DFT results

Crystal	Space group	Case	Functional	Remark	E_vac − E_VBM [eV]
CaYCuTe3	P21/m	(010) surface, 8.4 Å film	r²SCAN	-	5.0
Fr₂HgF₂Cl₂	I4/mmm	(100) surface plane, thickness t = 9.9 Å	GGA-PBEsol	-	5.5
Fe₂PVO₇	-	slab cut parallel to the (010) plane, t_film ≈ 8 Å, surface ∥ parent {11-20}_hex	GGA-PBEsol	-	5.3
NaCoF₃	Pnma	(100) surface plane, thickness t = 11.2 Å	r²SCAN	not the ground state	5.4
Mg2Cd2HgTe5	Imm2	(100) surface, 9.2 Å film	r²SCAN	-	5.7
KInS	Cmcm	(001) surface plane, thickness t = 15.0 Å	r2SCAN+rVV10	-	3.7
tin(II) bromide	P3̄m1	2D form, 1 layer thick	HSE06	-	7.0
ScCuSSe	C2/m	(110) surface, 10.7 Å film	GGA-PBEsol	-	5.3
W2Mo3S6Se4	Cm	sheet, 1 layer	rVV10	-	5.7
InGaAl2P2Sb2	Cm	(010) surface, 6.2 Å film	r²SCAN	-	5.2
strontium dithionate	R3	2D form, 4 ML	PBEsol+D3(BJ)	-	8.0
vanadium(III) oxyfluoride	P4₁2₁2	(001) surface plane, thickness t = 6.1 Å	r2SCAN+D3(BJ)-ATM	-	4.1
NaGaSi	P6₃/mmc	(112̄0) surface plane, thickness t = 6.1 Å	HSE06	-	4.2
SrCeI₄	C2/c	(100) surface plane, thickness t = 4.2 Å	r²SCAN	-	3.8
Ge₂Si₁₀H₃	-	2D form, Br substitution at the outermost H sites	GGA-PBEsol	-	5.2
MoSeTe	Imm2	sheet, 1 layer	r2SCAN+rVV10	-	5.2
KAuCl₂	C2/m	(100) surface plane, thickness t = 12.2 Å	GAM	-	6.4
Ag₂SnS₂Se	Cmc2₁	(100) surface plane, thickness t = 12.2 Å	HISS+SOC	-	6.3
Ga₄BAs₄Sb	R3m	(112̄0) surface plane, thickness t = 3.9 Å	GGA-PBEsol	-	5.3
CuTeSeCl	P21/c	sheet, 3 layers	rVV10	-	5.4
ZrVS₄	Pc	(010) surface plane, thickness t = 12.0 Å	HSE03	-	6.1
MgCd₂Zn₃S₆	P31m	(101̄0) surface plane, thickness t = 11.7 Å	HSE06	-	6.9
YInI₆	-	neutral yttrium-site vacancy (VY) in a sheet, calculated in a cell of 32 atoms	r2SCAN+D3(BJ)	-	6.6
La2NiTiO6	P21/c	(010) surface, 11.1 Å film	r2SCAN+rVV10	-	5.4